First-principles data

crystal  space group  system  theory  remark  result
F_O defect in a-In-Ga-Zn-O with a cation ratio of In:Ga:Zn = 4:2:3  -  O site with d(O–Zn) = 1.94 Å and d(O–In) = 2.12, 2.24, 2.28 Å in the defect-free cell  HISS  a learned potential made the glass; not checked against measurements; one site in one model  reaction energy for filling the oxygen vacancy with ½F$_2$ (charge state 0 → +1, Fermi level at the CBM, negative if favorable) -4.61 eV; reaction energy for filling the oxygen vacancy with ½F$_2$ (charge state +2 → +1, Fermi level at the CBM, negative if favorable) -5.33 eV
gas-phase dissociative ionization e⁻ + GeMe3(OSiH3) → GeMe3⁺ + SiH3O + 2 e⁻  -  -  r2SCAN-D4//ωB97X-D3(BJ)  not checked against measurements  thermochemical threshold at 0 K 10.94 eV
rutile cell of 8 TiO$_2$ formula units in which silicon replaces 3 of the titanium atoms  -  one quasi-random cell, stress-free, space group P-1, the ideal rutile cell's axes a ≤ b  PBEsol  the same calculation in r2SCAN+rVV10 missed its lab check; functionals give different space groups; undoped rutile TiO2 comes out much too soft  soft-mode frequency along the a axis 109 cm^-1; ω$_{soft}$ (E ∥ b) 109 cm^-1; soft phonon frequency for polarization along c 255 cm^-1; relative weight of the soft mode in the phonon part of the permittivity (E ∥ a) 0.23; relative weight of the soft mode in the phonon part of the permittivity (E ∥ b) 0.33; proportion of the ionic dielectric response along c arising from the soft phonon 0.16
zinc-blende Ge$_{0.5}$Si$_{0.5}$  -  Ge vacancy, modeled as ordered, charge state q = +2  r2SCAN  a lower structure may have been missed; this charge state may not be the stable one  radial distance r from the vacancy site to each of the 4 nearest Si atoms 2.35 Å
bare Pnma-NiSi(010) (b < a, c)  -  H2 adsorbed, 1.13 nm² surface unit cell, gas-phase pressure of 10 Pa  transition-state theory on r2SCAN+rVV10  not checked against measurements; the slab has a lower form  log10(θ) at adsorption-desorption equilibrium for the intact molecule, 250 °C, reactions ignored -7.4
gas-phase conversion of GaF$_3$ to Ga(CH$_3$O)F$_2$ via protonolysis by CH$_3$OH with release of HF  -  -  ωB97X-D3(BJ)  -  length of the reacting Ga–F bond in the first reactant 1.73 Å; first-reactant Mayer bond order for the Ga–F bond that undergoes reaction 1.06; Hirshfeld stockholder charge of the first reactant's gallium atom 0.83 e; second reactant's reacting H–O bond length 0.96 Å; Mayer bond order of the reacting H-O bond in the second reactant 0.98
clean (110)-oriented NiAl surface  -  C atom (in C2H5; bonded to 2 H and C, and to Al and 2 Ni of the surface) of reacted GaEt3 (split into C4H10Ga (on Al and Ni) and C2H5 (on Al and Ni)), θ = 1.08 nm⁻²  PBEsol ΔSCF on r2SCAN+rVV10 geometries  not checked against measurements; other products may be lower  core-level C 1s binding-energy shift (relative to C bonded to 2 H, C and Ga in gaseous GaEt3, after adding the adsorbate-free surface's work function) -0.74 eV
neutral Al atom interacting with a neutral Ti atom in vacuum  -  spin-polarized (unrestricted), lowest state found  scalar-relativistic CCSD(T)  less sure, as one determinant describes the pair poorly; unlike r2SCAN's  net number of unpaired spins at a separation of 0.8 Å 1
the gas-phase dissociative ionization e⁻ + W(PF3) → W + PF3⁺ + 2 e⁻  -  -  ωB97M-V//ωB97X-D3(BJ)  not checked against measurements; includes a large, rough spin-orbit shift; a ground state's spin is unsure  thermochemical threshold at 0 K 12.19 eV
wurtzite GaN  P6$_3$mc  Si on the Ga site next to a missing N atom, total spin moment of 1 μB in the +1 charge state and 0 μB in the 0 charge state  HISS  the pair isn't bound at some charges; such values missed their lab check  PL FWHM (0 K, hole capture, initial charge 0) 0.42 eV
metal-insulator-metal stack (amorphous HfO$_2$, TiN(001) electrodes, O excess of 5.2 atoms/nm²)  -  O atom (bonded to 1 Ti at 1.73 Å and 1 Hf at 2.22 Å with an angle of 134°; 2.1 Å into the amorphous HfO2 from the electrode's outer plane) in a stack  r2SCAN ΔSCF  atoms' shifts narrowly missed their lab check; one small model of the interface; the stack has a lower, rebuilt form; the shift's zero is unsure by a few tenths of an eV  core-level shift (CLS) of O 1s from its mean binding energy in amorphous HfO$_2$ between 3 and 5.5 Å from the metal -0.62 eV
prereaction complex for gas-phase formation of RhHCl4 from RhCl3 and HCl by oxidative addition (OA)  -  spin-zero state  ωB97X-D3(BJ)  -  r(Cl–H) of the scissile bond 1.29 Å; Mayer bond order (MBO) of the Cl–H bond cleaved during the reaction 0.92; rhodium–chlorine distance for the bond that the reaction forms 2.49 Å; Mayer bond order of the Rh–Cl bond formed in the reaction 0.42; rhodium–hydrogen distance for the bond that the reaction forms 2.80 Å; Mayer bond order of the Rh–H bond formed in the reaction 0.00